| Compound | Space group | Case | Theory | Result |
|---|---|---|---|---|
| LiZr<sub>2</sub>S<sub>4</sub> | C2/m | ε<sub>biax</sub> = -1.2% in the (100) plane | DFT (r2SCAN) | calculated band gap 0.00 eV |
| NbMnC | Pnc2 | ε = +3.6% along [001], all other strain components zero | DFT (PBEsol) | magnetic moment per atom 0.56 μ_B/atom |